Calculated properties

[CCSD(T)//ωB97X-D3(BJ)] gas-phase dissociative ionization e⁻ + AlCl2(Me-amd) → AlCl(Me-amd)⁺ + Cl + 2 e⁻, Me-amd: N,N'-dimethylacetamidinato (remark: not checked against measurements): 0 K thermochemical threshold energy = 10.90 eV
[ωB97M-V//ωB97X-D3(BJ)] the gas-phase dissociative electron attachment e⁻ + Te(OiPr)2 → Te(OiPr) + OiPr⁻ (remark: not checked against measurements): 0 K thermochemical threshold energy = 0.69 eV